compound & space group & system & method & result \\
\hline
ScSb$_{3}$Te$_{6}$ & R$\bar{3}$m & - & r2SCAN+rVV10 & net moment 0.00 μB/atom \\
ordered Cs$_{0.5}$Na$_{0.5}$O & P6$_{3}$/mmc & - & r2SCANh & static permittivity 9.0 \\
(001) ordered In$_{0.5}$Ga$_{0.5}$Bi surface & I$\bar{4}$2d & - & r2SCAN+rVV10 & surface energy 0.55 J/m2 \\
Cu$_{2}$GeTeSe$_{2}$ & Cmc2$_{1}$ & - & HSE06 & calculated least direct gap 0.89 eV \\
Zn2NI & Pnma & - & r2SCAN & lattice thermal conductivity along a at 300 K by the Boltzmann equation in r2SCAN 1.64 W/(m K); lattice thermal conductivity along b at 300 K by the Boltzmann equation in r2SCAN 1.95 W/(m K); lattice thermal conductivity along c at 300 K by the Boltzmann equation in r2SCAN 1.38 W/(m K); free path beyond which half of the heat is carried at 300 K by the Boltzmann equation in r2SCAN 6.1 nm; mean lattice thermal conductivity with one isotope of each element at 300 K by the Boltzmann equation in r2SCAN 1.79 W/(m K); share of the heat-carrying phonons' scattering that is by four-phonon collisions at 300 K by the Boltzmann equation in r2SCAN 32.0 % \\
Ba$_{3}$Sc$_{2}$O$_{6}$ & I4/mmm & - & Boltzmann equation in r2SCAN & share of the lattice thermal conductivity that is tunnelling between modes at 300 K by the Boltzmann equation in r2SCAN 8.30 %; ratio of the best direction's lattice thermal conductivity to the worst's at 300 K by the Boltzmann equation in r2SCAN 1.55; lattice thermal conductivity in its worst direction at 300 K by the Boltzmann equation in r2SCAN 3.26 W/(m K); mean width of the phonons, as a share of their frequency, at 300 K by the Boltzmann equation in r2SCAN 2.67 %; mean lattice thermal conductivity in r2SCAN at 300 K 4.45 W/(m K) \\
BaPb$_{6}$Sn$_{2}$ & P4/mmm & - & isotropic Eliashberg theory in r2SCAN & superconducting temperature by isotropic Eliashberg theory in r2SCAN 3.0 K \\
Mg4ZnSe5 & P21 & - & r2SCAN+rVV10 & volume 25.3 Å³/atom \\
tetragonal TlInSe2 & I4/mcm & - & AMSET without the carriers' screening of phonons (r2SCAN's bands fitted to HSE06's, with spin-orbit coupling) & share of polar phonons in the pure crystal's scattering of holes at 600 K 96 %; ratio of the best axis's peak power factor with holes at 600 K by AMSET to the worst axis's at that doping 2.7; peak power factor with holes at 600 K by AMSET along the best axis 3.7 μW/(cm K²); conductivity with 10¹⁹ holes per cm³ at 600 K by AMSET 17 S/cm; mobility with 10¹⁹ holes per cm³ at 600 K by AMSET 10 cm²/(V s) \\
DyIr2Si2 & P4/nmm & - & time-dependent r2SCAN & main peak of electron energy loss by TDDFT 20.8 eV \\
Y$_{4}$Zr$_{3}$O$_{12}$ & P$\bar{1}$ & - & r2SCAN & energy of formation -3.84 eV/atom \\
K$_{2}$Ti$_{4}$O$_{9}$ & C2/m & - & r2SCAN+rVV10 & density 3.50 g/cm³; energy above competing phases 1 meV/atom; cohesive energy 6.31 eV/atom \\
GeBr$_{2}$F$_{2}$ & C2/c & - & HSE06 & calculated least direct gap 4.86 eV \\
BiTeO$_{4}$ & Cc & - & r2SCAN+rVV10 & bulk modulus 94 GPa \\
BaMn2As2 & P-3m1 & (10-13) surface & r2SCAN & surface energy 0.92 J/m2 \\
TmTaB$_{4}$ & P6/mmm & - & r2SCAN & width of the hyperbolic range of photon energy 0.00 eV; chroma C* 3; lightness L* 77; redness a* 1; yellowness b* 3; least plasma energy over polarisations 3.75 eV \\
CaRhBi2 & P4/nmm & - & PBEsol & net moment 0.00 μB/atom \\
Cs$_{2}$W$_{3}$O$_{9}$(TeO$_{3}$) & P6$_{3}$ & - & r2SCAN+rVV10 & energy of formation -2.23 eV/atom \\
ZrCu$_{5}$ & F$\bar{4}$3m & - & anisotropic Eliashberg theory in r2SCAN & superconducting temperature by anisotropic Eliashberg theory in r2SCAN, with any correction for spin-orbit coupling 1.0 K \\
Cs$_{2}$AgCd & R3m & - & linear response in r2SCAN & electron-phonon coupling λ 0.30 \\
(014) Pd$_{2}$Ge surface & Pnma & - & r2SCAN & surface energy 1.32 J/m2 \\
Sc2O3 & R-3c & - & r2SCAN & lattice thermal conductivity in its best direction at 300 K by the Boltzmann equation in r2SCAN 15.52 W/(m K) \\
Li$_{3}$Pd$_{4}$ & R$\bar{3}$ & - & r2SCAN+rVV10 & bulk modulus 100 GPa \\
antiperovskite La$_{3}$InN & - & - & r2SCAN+rVV10 & shear modulus 47 GPa; Young's modulus 115 GPa \\